Simulation summary

crystal & symmetry & method & remark & result \\
\hline
NbO2 & I4/mmm & r2SCAN+rVV10 & - & transport spin polarisation Pt (negative for minority spin) 0.00 %; RMS Fermi velocity vF,rms 1.67 10⁵ m/s; smallest principal plasma frequency 1.21 eV; resistivity–mean free path product 37.5 10⁻¹⁶ Ω m²; ρλ along the best axis 21.8 10⁻¹⁶ Ω m²; resistivity–mean free path product along the least favorable axis 58.4 10⁻¹⁶ Ω m² \\
Co2CaO4 & P2_1/m & DD-r2SCANH & - & calculated band gap 4.4 eV \\
Ca3Y9Al18CrSiO48 & P1 & r2SCAN+U & the magnetic order is undecided & maximum on-site magnetic moment 1.04 μB; saturation magnetic polarisation Js 0.01 T; energetic preference for ferromagnetism over the lowest-lying alternative ordering 0.0 meV per magnetic atom \\
BiSe2 & C2/m & r2SCAN+rVV10 & - & mass density 7.30 g/cc; cohesive energy of the solid 3.00 eV per atom \\